{"compound": "cubic Laves phase Au2Pb", "system": "(110) plane strained biaxially by +3.6%", "method": "r2SCAN meta-GGA", "elastic strain energy [meV/atom]": 16.33, "mean in-plane stress σ∥ (positive = tensile) [GPa]": 3.059}